DFT results

With DFT-HSE06, we obtain for Sr3CaCuCo3O12 in Pm a largest sphere-integrated Co moment magnitude of 2.57 μ_B, a largest sphere-integrated Cu moment magnitude of 0.57 μ_B and a largest sphere-integrated O moment magnitude of 0.17 μ_B.